First-principles data

Formula, Space group, System, Method, Remark, Result, measured
InAlPAs, #156, -, HSE06, -, atomic volume 24.2 Å³/atom, -
La3Ag3Si2Ge, #189, on the lattice of Gd3Ag3Si2Ge, PBEsol, -, DOS near E_F (about ±0.2 eV) 0.222 states/eV per atom; shear modulus (VRH average) 45.80 GPa; Hill Young's modulus E_H 122.2 GPa; single-crystal elastic constant C11 152.9 GPa; single-crystal elastic constant C12 86.75 GPa; single-crystal elastic constant C13 116.4 GPa, -
MgS (magnesium sulphide), #136, -, BEEF-vdW, -, ΔH_f -1.51 eV per atom, MgS (Fm-3m): formation enthalpy -346 kJ/mol (298.15 K)
XeF4 (xenon tetrafluoride), #87, at 2 GPa, PBEsol+D3(BJ), -, atomic volume 14.2 Å³/atom, -
Ru3Co2Al5, #166, -, BEEF-vdW, -, DOS near E_F (about ±0.2 eV) 0.636 states/eV per atom, -
Ir2B3, P63/mmc, on the lattice of Co2B3, MACE-MPA-0 (machine-learned potential), doubtful: it relaxed to a cell whose proportions differ from the given one's by over 8%, single-crystal elastic constant C44 333.7 GPa; ν (Hill average) 0.326; polycrystalline longitudinal sound velocity 8.231 km s⁻¹; v_t (polycrystal) 4.186 km s⁻¹; Θ_D (elastic) 701.0 K, -
ordered ZnSe0.2Te0.8, #8, +3% uniaxial strain along [001], mBJ, -, CBM effective mass 0.17 m_e, -
MgMoMn2B4, Pmmm, -, PBEsol, -, wavenumber of the lowest-lying optical phonon at the Brillouin zone centre (negative if imaginary) 129.1 cm^-1, -
NaBaPbNbO6, F-43m, -, HSE06+BSE, -, n_BSE(589 nm) 2.321, -
Sc3Cu2Ag3, #189, -, SevenNet-l3i5 (machine-learned potential), -, shear modulus (VRH average) 25.45 GPa; Hill Young's modulus E_H 69.04 GPa; single-crystal elastic constant C11 120.2 GPa; single-crystal elastic constant C12 69.67 GPa; single-crystal elastic constant C13 61.54 GPa; single-crystal elastic constant C33 99.52 GPa, -
NaIn3P2Te2, P-4m2, -, N12, doubtful: the cell is unstable against strain in DFT, single-crystal elastic constant C44 9.13 GPa; ν (Hill average) 0.344; polycrystalline longitudinal sound velocity 3.534 km s⁻¹; v_t (polycrystal) 1.725 km s⁻¹; Θ_D (elastic) 184.3 K, -
Ag2CaSiS4, Pmn21, -, SCAN, -, median optical excitation energy 6.277 eV, -